Calculated properties

Within LDA, Cu2HgPbTe4 in I-42m is found to have a calculated VBM–CBM gap of 0.00 eV. Within PBEsol, Au1 Cr1 Se2 in R3m, no. 160 is found to have a formation enthalpy of -0.19 eV per atom. Within PBEsol, Cu2 La1 S4 Y1 in P-3m1, no. 164 is found to have a formation enthalpy of -1.29 eV per atom. As1 Mg2 Sb3 in C2, no. 5 was studied in r2SCAN, where its V/N equals 29.3 Å^3/atom. CsCuCdS2 in Cmme was studied in PBEsol, where its lowest optical-branch frequency at the BZ center (negative for an imaginary mode) equals 12.79 cm-1, its one-third of the trace of the high-frequency dielectric tensor equals 5.193 and its orientationally averaged refractive index in the long-wavelength limit equals 2.279. Ba4 Hf3 O10 in I4/mmm, no. 139 was studied in PBEsol, where its lowest optical-branch frequency at the BZ center (negative for an imaginary mode) equals 50.07 cm-1. Within PBEsol+D3(BJ), Au2 Ca1 Mg1 Sn1 in F222, no. 22 is found to have a calculated VBM–CBM gap of 0.00 eV. Within r²SCAN+SOC, Ta1 W3 in Immm, no. 71 is found to have an electronic DOS in a window of about ±0.2 eV centered on the Fermi energy of 0.333 states/eV per atom and an average Fermi velocity of 7.545 10⁵ m/s. Within PBEsol, Ga2 La1 Ni2 in I4/mmm, no. 139 is found to have a lowest optical-branch frequency at the BZ center (negative for an imaginary mode) of 50.70 cm-1. Ge1 Mg4 Mn4 Si3 in I4mm, no. 107 (+1.5% [110] uniaxial strain) was studied in HSE06 (remark: not the ground state; doubtful), where its energy difference ΔE with respect to the unstrained lattice equals 1.261 meV atom⁻¹ and its σ_uniaxial (tensile > 0) equals 1.454 GPa. Within LDA, Ge2 Sn3 in R3m, no. 160 (under biaxial strain of +4.5% in the (0001) plane) is found to have an energy difference ΔE with respect to the unstrained lattice of 38.09 meV atom⁻¹ and a ⟨σ∥⟩ (tension positive) of 4.438 GPa. Within PET-OMat-S (machine-learned potential), Cu2 La2 Sn1 in Cmmm, no. 65 is found to have a formation enthalpy of -0.46 eV per atom. ilmenite TiFeO3 was studied in HSE06, where its calculated VBM–CBM gap equals 2.17 eV. S1 Se5 Ti1 Zr2 in Cm, no. 8 was studied in HSE06+D3(BJ), where its calculated VBM–CBM gap equals 0.42 eV. Within rVV10, Nb1 Pt1 Sn2 Te8 in P2/m, no. 10 is found to have a formation enthalpy of -0.18 eV per atom. Within HSE06, Pb3 S1 Se1 Te3 Zn2 in Cm, no. 8 is found to have a formation enthalpy of -0.48 eV per atom.